Computed values

When Co2O5Pt [C2/c, no. 15] is calculated with r²SCAN+U, the mean atomic volume is 10 A^3/atom. We ran r2SCAN on As2Fe3GeTi3 [P-62m, no. 189] and found that its mean atomic volume is 14 A^3/atom. When Cr2MnO8Sb [Imm2, no. 44] is calculated with r²SCAN+U, the mean atomic volume is 10 A^3/atom. When F12K2Ni3 [R-3m, no. 166] is calculated with r²SCAN+U, the mean atomic volume is 14 A^3/atom. When AgGdPb6 [Fm-3m, no. 225] is calculated with r2SCAN, the mean atomic volume is 28 A^3/atom. When MnRhO3 [Cc] is calculated with r²SCAN+U, the mean atomic volume is 10 A^3/atom. We ran r2SCAN on CaSiF6 [Fm-3m] and found that its mean atomic volume is 15 A^3/atom. When Ba2BiF [I-42d] is calculated with r2SCAN, the mean atomic volume is 35 A^3/atom. We ran r2SCAN on CsV3O8 (cesium trivanadate) [Cm, no. 8] (NM calculation) and found that its mean atomic volume is 17 A^3/atom. When Be22W [Fd-3m, no. 227] is calculated with r2SCAN, the mean atomic volume is 8 A^3/atom. When CaPt2Si2 [P4/nmm, no. 129] is calculated with r2SCAN, the mean atomic volume is 17 A^3/atom. When Rb2MnCl5 [P4/nmm] is calculated with r²SCAN+U+rVV10, the mean atomic volume is 29 A^3/atom. When CrCsF6Ni [F-43m, no. 216] is calculated with PBE, the mean atomic volume is 15 A^3/atom. When YMn6AlGe5 [P-6m2] is calculated with r2SCAN, the mean atomic volume is 15 A^3/atom. We ran r²SCAN+U on LiCrTiO4 (lithium chromium titanate) [P-4m2, no. 115] and found that its mean atomic volume is 10 A^3/atom. When Ag5La12Pd2 [Immm, no. 71] (NM calculation) is calculated with r2SCAN, the mean atomic volume is 31 A^3/atom.